{"compound": "α-cristobalite SiO2(101) with 4.9 single silanols per nm²", "system": "band of the symmetric Hf-C stretch of CH bonded to two C and Hf (mixed with the skeletal bend at Hf bonded to five C and three O; one mode per cell) at the reacting site after the step O-Hf(C5H5)(NMe2)(OH)* + H2O → O-Hf(C5H5)(OH)2* + HNMe2 (earlier: HfCp(NMe2)3 binds at O-H and loses NMe2 as HNMe2, then H2O replaces the grafted group's NMe2 with OH, releasing HNMe2), 1.6 nm² cell", "method": "r2SCAN+rVV10", "remark": "the product may have lower forms; less sure, as it couples to atoms that were held", "proportion of the band due to the named motion [%]": 54}
{"compound": "pristine Ru(0001)", "system": "band of the bend of SiH bonded to three Ru (mixed with the antisymmetric stretch of H bonded to Ru and Si; symmetric stretch of H bonded to Ru and Si; the higher in wavenumber of 2 such; one mode per cell) at the reacting site before the step SiH3* → SiH2* + H* (earlier: SiH4 dissociates at its bond to H), 1.0 nm² surface cell", "method": "r2SCAN+rVV10", "remark": "other bonds also changed, which the equation doesn't show", "proportion of the band due to the named motion [%]": 54}